Computed values

monoclinic ordered Al0.5Ga1.5SSe2 (space group Cm) / r2SCAN+D4 / direction-averaged hole mass m_h (harmonic mean) 0.465 m_e
trigonal RaCaPd2O6 (space group P3m1) / DFT (PBEsol) / direction-averaged hole mass m_h (harmonic mean) 2.661 m_e
monoclinic Pb6Se3TeS2 (space group C2/m) / DFT (r2SCAN) / direction-averaged hole mass m_h (harmonic mean) 0.141 m_e
orthorhombic Al2NP (space group Pmc2_1) / DFT (r2SCAN) / direction-averaged hole mass m_h (harmonic mean) 0.449 m_e
rhombohedral Hg2Pb5S4Se3 (space group R3m) / BEEF-vdW / direction-averaged hole mass m_h (harmonic mean) 0.511 m_e
Tl2SeBr6 (space group I4/m) / DFT (r2SCAN) (remark: doubtful) / direction-averaged hole mass m_h (harmonic mean) 1.528 m_e
Pb2Cd2SSe3 (space group Pm) / DFT (PBEsol) / direction-averaged hole mass m_h (harmonic mean) 0.419 m_e / Hill shear modulus 24.84 GPa / Young's modulus (Voigt–Reuss–Hill average) 65.93 GPa / ν (Hill average) 0.327 / longitudinal sound velocity v_l (polycrystalline) 3.548 km s⁻¹
triclinic ordered In0.5Al0.25Ga0.25Te (space group P1) / BEEF-vdW / direction-averaged hole mass m_h (harmonic mean) 0.531 m_e